{"formula": "RhAl (rhodium aluminide)", "sg": "Pm3̄m, No. 221", "case": "solute Sc atoms, Δμi ≤ 0 and vacancy E_f ≥ 0 as the only bounds on the rich limits, no limits from other compounds", "xc": "r2SCAN meta-GGA", "remark": "this method missed its lab check; may not be converged with the cell's size; this route is in doubt", "Rh-rich equilibrium activation enthalpy of diffusion via V_Rh, with its most stable site as the zero of energy [eV]": 9.69, "Q (V_Rh mechanism, equilibrium, Al-rich, from the most stable site) [eV]": 4.34}